| compound | symmetry | case | theory | result |
|---|---|---|---|---|
| IrRhBaSi₂ | I4̄m2 | - | PBEsol+DMFT | largest paramagnetic-state d-shell local moment at long times 0.000 μB; largest instantaneous d-shell magnetic moment 1.135 μB; quasiparticle mass enhancement 1.015 |
| MoIr5Si4 | P4/mmm | - | HSE | heat of formation -0.48 eV per atom |
| TiS | P6̄m2 | under biaxial strain of +1.6% in the (112̄0) plane | r²SCAN | average DOS within approximately ±0.2 eV of the Fermi level 0.157 states/eV per atom; average vF 2.353 10⁵ m/s; E_strained − E_unstrained 7.058 meV/atom; average in-plane normal stress (+ tensile, − compressive) 4.996 GPa |
| Mn₄TaTi₃ | C2/m | - | r²SCAN | mean atomic volume 13.3 Å³ per atom |
| Pd3Ag2 | P4/mmm | -1% biaxial strain in the (001) plane | r²SCAN | calculated band-gap energy 0.00 eV |
| NbW3Co8 | P-4m2 | - | HSE12 | average DOS within approximately ±0.4 eV of the Fermi level 0.321 states/eV per atom; spin polarization near EF -9.95 %; largest atomic spin magnetic moment 2.287 μB |
| Pt₃RhRuLa | Imma | - | r²SCAN | Debye temperature from elastic constants 301.0 K |
| B2 CoTi | Pm3̄m | - | r²SCAN | mean atomic volume 13.3 Å³ per atom |
| EuMgAl3 | I-4m2 | - | r²SCAN | heat of formation -0.29 eV per atom |
| CrSbO₄ | Cmmm | - | GGA-PBEsol | average DOS within approximately ±0.2 eV of the Fermi level 0.107 states/eV per atom; spin polarization near EF 76.02 %; GH 106.9 GPa; E_VRH 275.6 GPa; largest atomic spin magnetic moment 2.736 μB; Poisson's ratio (Voigt–Reuss–Hill average) 0.288 |
| Cd₂AuAg₃O₈ | P1̄ | under biaxial strain of -2.4% in the (010) plane | HSE | calculated min. direct gap 2.092 eV |
| CuAg₃Co₃Rh | P4̄m2 | - | PBEsol+SOC | average DOS within approximately ±0.2 eV of the Fermi level 1.094 states/eV per atom; largest atomic spin magnetic moment 1.777 μB; maximum on-site orbital magnetic moment (absolute value) 0.110 μB |